Computed values

complex of hydrogen with silicon-site gold close to where Si4O5N2 meets (001)-oriented Si, located in Si, interface 1 at a distance of 3.4 Å
functional: TASK
remark: one site in one model; shallow levels aren't counted
equilibrium charge state at EF = E_VBM of Si: 0.00 e
stable charge state with the Fermi level at the conduction band minimum of Si: -1 e

Ru2Al3 (I4/mmm), disorder due to antisite defects, S = 0.90, where S = 1 is full order and S = 0 a random alloy, magnetic moments started ferromagnetic
functional: GGA-PBEsol
remark: relaxed without spin
approximate relative contribution of aluminum to the PDOS at EF: 8 %
approximate relative contribution of ruthenium to the PDOS at EF: 92 %

A-lanthana, complex of fluorine replacing oxygen and nitrogen replacing oxygen (F_{O}–N_{O}), charge -1, spin 1/2, on the O site with 6 La at a mean 2.73 Å and the O site with 4 La at a mean 2.39 Å, about Cs symmetry, nucleus: La with 6 O at 2.37 to 2.97 Å and 1 N at 2.40 Å, 3.82 Å from the atom with the most spin
functional: DD-PBE0 on HSE06 geometries
remark: hardly checked against measurements for such a metal; this charge is never the stable one; the defect's images may have set the spin's place; the orbital term is left out, and may be large; the isotropic part lacks core polarization
isotropic HFCC for lanthanum-139: -7.60 MHz
axial component T of the ¹³⁹La A-tensor (A∥ = a_iso + 2T): 5.89 MHz

a free-standing (111) film of 6 cation layers cut from polar orthorhombic (Pca21) ZrO2, polar axis c, with 1 × (OH⁻ added on the positive face and H⁺ added on the negative face), doped with 2 N for O and 1 O vacancy per 46 Å² cell, dopants in the outermost cation layer at the polarization's negative face
functional: r2SCAN on r2SCAN+rVV10 geometries
remark: not checked against measurements; includes a lasting rearrangement of the host
energy of solution of nitrogen from NH3, releasing H2O: 2.361 eV per N

[Ce(C10H12N2O8)(H2O)2] in water, distorted dodecahedral, singlet, ligand bound by 2 amine N and 4 carboxyl O; ligand, in any protonation state: ethylenediaminetetraacetate
functional: B3LYP-D4/C-PCM with no outer waters
bond distance d(O–H) for the H with the most positive atomic charge: 0.971 Å
zero-point energy (ZPE): 746.5 kJ/mol
coordination number of cerium: 8

gaseous RuCp(SiH3)(CO)2, name: dicarbonyl(cyclopentadienyl)(silyl)ruthenium
functional: G0W0@ωB97X-D3(BJ)//ωB97X-D3(BJ)
remark: not checked against measurements
IE of occupied level 7, numbered from the top with degenerate levels merged: 11.8 eV
IE of occupied level 8, numbered from the top with degenerate levels merged: 11.9 eV
IE of occupied level 9, numbered from the top with degenerate levels merged: 13.8 eV
IE of occupied level 10, numbered from the top with degenerate levels merged: 14.4 eV
IE of occupied level 11, numbered from the top with degenerate levels merged: 14.7 eV
IE of occupied level 12, numbered from the top with degenerate levels merged: 15.3 eV

non-crystalline Ga-Zn oxide of metal composition Ga:Zn = 1:2, O atom (bonded to 1 Ga and 3 Zn; 3.76 Å from the defect) at an O vacancy holding one H (charge -1; as H on metal; the missing O was bonded to 1 Ga and 2 Zn; nearest metals Zn at 1.3 Å, Zn at 2.0 Å, Ga at 2.7 Å, Ga at 3.2 Å and Ga at 3.4 Å)
functional: HSE06 on r2SCAN geometries
remark: such values missed their lab check; a learned potential made the glass; metals trap two of the electrons, and in HSE06 such forms are almost never as stable as charge +1
¹⁷O QCC (C_Q): -2.70 MHz

bare (100) face of TiN, C atom (in C9H24N3Zr; bonded to 3 H and N; one of 3 alike) of the adsorbed product of the step Zr(NEtMe)4 → Zr(NEtMe)3* + NEtMe*, areal coverage of 0.86 per square nanometer
functional: RPBE ΔSCF on r2SCAN+rVV10 geometries
remark: not checked against measurements; the product may have lower forms; the hole is probably overscreened in this small cell
core-level C 1s binding-energy shift (relative to C bonded to 3 H and N in gaseous Zr(NEtMe)4, a mean over 4 such atoms, after adding the adsorbate-free surface's work function): -1.47 eV

AlN(10-10) with OH and H coadsorbed one per site on all first-layer Al and N atoms respectively, gain peak (mostly the O-H stretch of weakly hydrogen-bonded OH bonded to Al) in the infrared difference spectrum (after less before, reacting groups only, field normal to the surface, 20 cm-1 line width) of the step O-H* + SiMe3(NMe2) → O-SiMe3* + HNMe2, lateral cell size 0.9 nm²
functional: r2SCAN+rVV10
remark: not checked against measurements; the product may have lower forms
height-matched single-line IR intensity gained per simulation cell: 62 km/mol

cubic boron arsenide, potassium replacing boron (K_{B})
functional: HSE06 hybrid DFT
remark: not converged with the cell's size
(0/+1) donor level above the valence band: 0.36 eV
donor ionization energy (0/+1): 1.46 eV
acceptor ionization energy (−1/0): 0.94 eV
(−1/0) acceptor level below the conduction band: 0.89 eV
(−2/−1) double acceptor level above the valence band: 1.44 eV
(−2/−1) double acceptor level below the conduction band: 0.39 eV

an As vacancy near the interface of Al2O3 on Ga-terminated GaAs(001), 1.7 Å into the GaAs from interface 1, the upper cation-terminated (001) face of GaAs against Al2O3, at a site bonded to 4 Ga
functional: HSE06 hybrid DFT
remark: one site in one model; the defect moves or rebonds away from this site; includes a wider rearrangement of the stack; not converged with the cell's size; this method missed its lab check
thermodynamic charge transition level ε(-1/-3) referenced to the GaAs valence band maximum: 1.05 eV
trap depth below the GaAs conduction band edge, -1/-3 transition: 0.20 eV
trap energy ET − EV for the -1/-3 transition, with respect to the a-Al2O3 valence band: 3.80 eV
separation between the amorphous Al2O3 conduction-band edge and the -1/-3 trap level, EC − Et: 1.63 eV

the gas-phase dissociative ionization e⁻ + ZrCl3(hmds) → ZrCl2(hmds)⁺ (rearranged) + Cl + 2 e⁻, hmds: bis(trimethylsilyl)amido
functional: r2SCAN-D4//ωB97X-D3(BJ)
remark: not checked against measurements
thermodynamic energy threshold E_thr at 0 K: 10.58 eV

reaction Ru(cymene)(chd)* → Ru(cymene)* + chd* on Ru(10-15) precovered with 5.9 CO per nm², 1.69 nm² cell, chd: 1,3-cyclohexadiene, cymene: p-cymene
functional: harmonic transition-state theory on rev-vdW-DF2
remark: this method missed its lab check on clean surfaces' barriers; any barrier to entering the layer is left out; may be too fast, as any rise to the separated fragments isn't counted
base-10 logarithm of the reaction probability per incident gas molecule at 300 °C, if not blocked by the layer: 0.0

La2Si2O7 in the amorphous state, reaction Si-O + H2 → Si-H + H-O of one molecule with one Si-O bond, breaking one 1.64 Å bond picked to give a low-energy product, where the target Si has 4 bonds to O and the outgoing O has 1 to Si and 2 to La, the breaking one meeting the others at 96° and 108°
functional: r2SCAN on r2SCAN+rVV10 geometries
remark: barely checked against measurements; a learned potential made the glass; other bonds change too; probably about 0.2 eV too low, to judge by coupled cluster on molecules; the search is unsure in glasses with a metal; the highest of 3 saddles; a higher saddle may lie on the way
transition-state energy relative to the gas-phase molecule and pristine glass: 1.56 eV

amorphous In-Ga-Zn-O (In:Ga:Zn = 2:1:1), In atom (neighbours O at 2.06, 2.08, 2.12, 2.12 and 2.39 Å; nearest metal In at 3.10 Å; 2.15 Å from the defect) at an O vacancy (charge +2; the missing O was bonded to 3 In and 1 Ga; nearest metals In at 2.2 Å, In at 2.3 Å, Ga at 2.4 Å, In at 2.5 Å and In at 3.3 Å)
functional: LAK ΔSCF on r2SCAN geometries
remark: not checked against measurements; a learned potential made the glass; without the cell's charged background, about 0.2 eV higher per unit of positive charge
In 3d core-level binding energy shift relative to the In average in the defect-free film: 0.62 eV

clean (-111) face of m-HfO2, reaction Si2H6 → SiH3* + SiH3* (dissociative adsorption), periodic cell with a 1.31 nm² cross section
functional: HSE06-D3(BJ)//r2SCAN+rVV10
remark: r2SCAN+rVV10 missed its lab check on barriers; a barrierless path may exist; a higher saddle may lie on the way
reaction barrier with respect to the adsorbed initial state: 0.60 eV
energy of the activated complex with the isolated reactants taken as zero: -0.67 eV
ΔE‡_rev: 1.02 eV
overall ΔE‡ (greatest rise from any state to any that follows it): 0.60 eV

sapphire (aluminum oxide), complex of carbon replacing aluminum and gallium replacing aluminum (C_{Al}–Ga_{Al}), charge +2, spin 1/2, about C1 symmetry, nucleus: O with 3 Al at 1.86 to 2.02 Å, with the most spin
functional: HSE06 hybrid DFT
¹⁷O A-tensor eigenvalue of smallest magnitude: 67.0 MHz
oxygen-17 hyperfine interaction tensor eigenvalue with the middle absolute value: 67.3 MHz
oxygen-17 hyperfine interaction tensor eigenvalue farthest from zero: -288 MHz
core-polarization contribution to the ¹⁷O isotropic hyperfine coupling constant: 99.3 MHz

near-surface N migration away from the bulk at stepped Ir(211), subsurface (up to 2.15 Å deep) → surface, most stable site of each, for the weakest-bound N at 5.5 atoms/nm² (4/cell), others still adsorbed
functional: RPBE + harmonic transition-state theory on rescaled rev-vdW-DF2 geometries and vibrations
remark: not checked against measurements
log₁₀(k/s⁻¹) at 200 °C: 9.6
log₁₀(k/s⁻¹) at 300 °C: 10.2
log₁₀(k/s⁻¹) at 400 °C: 10.7

single Pb atom on free-standing ML 1H-MoSe2 with a pair of nearest-neighbour vacant Se columns
functional: r2SCAN+rVV10
remark: this method missed its lab check
−ΔE_ads at the most stable site, relative to the free atom: 3.62 eV
transition-state energy relative to the isolated atom, for passage through the sheet: -1.68 eV
energy at the most stable site relative to bulk Pb: -0.52 eV
transition-state energy of through-layer migration, bulk lead as reference: 1.42 eV
ΔE_min (ref. adatom on pristine sheet): -2.57 eV
energy of the penetration transition state referenced to the adatom on the pristine sheet: -0.63 eV

germanium (Ge), sulfur–vacancy pair (S_{Ge}–Va_{Ge}), at the measured lattice, charge -1, spin 1/2, about Cs symmetry, nucleus: Ge with 4 Ge at 2.45 to 2.46 Å, 4.28 Å from the atom with the most spin, mean of 2 alike
functional: DD-PBE0 on HSE06 geometries
remark: probably depends on the cell's size; sensitive to the k-mesh; the isotropic part lacks core polarization
⁷³Ge isotropic HF parameter a: -4.43 MHz
⁷³Ge dipolar hyperfine constant T (A∥ = a_iso + 2T): -1.24 MHz

polar orthorhombic (Pca21) Hf0.75Zr0.25O2 with Ti on 6.25% of the cation sites, stress-free, one quasi-random Hf23Zr7Ti2O64 cell, lowest unconstrained path found for polarization reversal in 32 formula units
functional: DFT-LDA
remark: not checked against measurements
switching barrier Eb: 54.9 meV per formula unit

Mg-doped InSb (F-43m, 9.0×10²⁰ cm⁻³, 6.25% of In sites substituted), ordered neutral dopants, r2SCAN+rVV10 lattice parameters of the pristine host, spin-orbit coupling neglected
functional: LAK on r2SCAN geometries
remark: not checked against measurements
hole–dopant scattering potential (rms matrix element × cell volume) for states 0.68 Å⁻¹ apart and 0.27 eV from the band edge: 29 eV Å³

amorphous In-Ga-Zn oxide (In:Ga:Zn = 5:1:6), In atom (bonded to 5 O; 2.82 Å from the defect) at an O vacancy holding one H (charge +1; as H on metal; the missing O was bonded to 3 In and 1 Ga; nearest metals Ga at 1.7 Å, In at 2.4 Å, In at 2.4 Å, In at 2.8 Å and Zn at 3.5 Å)
functional: HSE06 on r2SCAN geometries
remark: such values missed their lab check, which had only other elements; a learned potential made the glass
indium-115 quadrupolar coupling C_Q: 273 MHz

a single Mn adatom on a free monolayer of MoS2, with one top S in 16 missing, unreacted with the surface
functional: HSE06+D3(BJ)//r2SCAN+rVV10
remark: the same calculation in r2SCAN+rVV10 missed its lab check
energy released on adsorbing a free atom from vacuum (positive if exothermic): 3.55 eV

single adsorbed silver atom on (111)-oriented gold strained 1.5% in biaxial tension
functional: transition-state theory on r2SCAN+rVV10
remark: not checked against measurements
jump rate per path along the easiest diffusion direction at 25 °C: 4.7e+10 s⁻¹

O vacancy with 2 N in place of 2 O beside it near the interface of orthorhombic Hf0.5Zr0.5O2(100) on amorphous SiO2, in o-Hf0.5Zr0.5O2, 0.7 Å away from interface 1
functional: HISS
remark: one site in one model; a lower state of another sort isn't counted; involves a charge at which two N have bonded as N2 or its anion; the defect moves or rebonds away from this site; includes a wider rearrangement of the stack; not checked against measurements
passivation reaction energy (negative if exothermic) exchanging atoms with N2 molecules and O2 molecules (Fermi level at mid-gap of orthorhombic Hf0.5Zr0.5O2): 6.37 eV

oxygen vacancy near the interface of silicon (001) with Al2O3, lower Si(001)/a-Al2O3 interface (interface 2), 5.3 Å into the a-Al2O3, site bonded to 3 Al
functional: HSE06 hybrid DFT
remark: one site in one model; shallow levels aren't counted; includes a wider rearrangement of the stack; a lower structure may be missing
equilibrium charge state at EF = E_VBM of Si: 2 e
stable charge state with the Fermi level at the conduction band minimum of Si: 0.00 e

gaseous Ga2(C5H9O2)2(C4H9)4 in the saturated vapor over solid Ga2(C5H9O2)2(C4H9)4 (C5H9O2 has SMILES [O-]CC1CCCO1, C4H9 has SMILES [CH2-]C(C)C), hypothetical molecular solid isotypic with the aluminum analogue, P-1, Z(primitive) = 1
functional: rev-vdW-DF2
remark: this method missed its lab check on differences between like compounds; melting and decomposition are ignored; this method overstates metal-organics' vapor pressures, on average over tenfold; this functional's sublimation energies depend on the pseudopotentials
molar fraction at a saturation vapour pressure of 1 Torr: 0.93

aqueous-phase oxidation of the Si-Si bond of SiH3-SiH3 (Si cluster model) by H2O2, concerted (one-step) oxidation with 1 M etchant and no further explicit water molecules
functional: PBE0-D3(BJ)/SMD//B3LYP-D4
remark: this method missed its lab check; the change with temperature is unreliable; another saddle is lower in this method
decadic logarithm of the Eyring–Polanyi rate per bond in s⁻¹ at 80 °C with etchant at 1 mol dm⁻³: -12.3

α-quartz silica (P3221), complex of carbon replacing oxygen and the potassium interstitial (C_{O}–K_{i}), charge +1, spin 1, about C1 symmetry, nucleus: K with 6 O at 2.43 to 2.85 Å and 1 C at 2.75 Å, part of the defect, 2.75 Å from the atom with the most spin
functional: PBEsol on HSE06 geometries
quadrupole coupling constant CQ of ³⁹K: -5.31 MHz
local spin population from Voronoi analysis: 0.037 electrons

rhombohedral LAO, gallium replacing lanthanum (Ga_{La}), dopant-favourable growth limit, (Δμ_Ga, Δμ_La) = (-0.17, -4.74) eV with respect to the elements
functional: r2SCAN with HSE06 band edges
remark: not checked against measurements
ΔEf(q = +2) with the Fermi energy at the VBM: 1.61 eV
ΔEf(q = 0) with the Fermi energy at the VBM: 2.50 eV
ΔEf(q = -1) with the Fermi energy at the VBM: 5.98 eV
ΔEf(q = -2) with the Fermi energy at the VBM: 9.00 eV
defect formation energy E^f for a mid-gap Fermi level: 2.50 eV

Si(111) with an on-top H monolayer (one per top Si) plus an additional 3.5 HCl per nm², recoil ejection of H from the surface, H coordinated to 1 Si of the surface and sitting 0.20 Å below the top atom, one run after a 4.468 eV kick straight out along the normal, lateral cell area 1.15 nm², 0 K
functional: r2SCAN molecular dynamics
peak restoring force on H: 2.77 eV/Å
upward displacement of the H atom at maximum force: 1.06 Å
ejection angle from the surface normal as the H clears the surface: 49 degrees
parallel kinetic energy E∥ of H on clearing the surface: 0.31 eV
kinetic energy Ek of the slab as the hydrogen atom comes free of the surface: 0.05 eV
Δr_max of the slab atoms as the ejected H comes clear: 0.09 Å